Computed values

* monoclinic La3Ni3Ge (C2/m, #12): r2SCAN meta-GGA unscreened plasma energy of free electrons 2.40 eV, least unscreened plasma energy over polarisations 1.79 eV, lowest plasmon 12.59 eV, plasmonic quality −ε1/ε2 at 633 nm 0.19, sunlight absorbed by an opaque piece 40 %, daylight through a 10 nm film 25 %